Calculated properties

r²SCAN run on ZrB2C in R-3m (remark: without LO-TO splitting) finished: highest-frequency Γ mode without LO–TO splitting = 1355 cm-1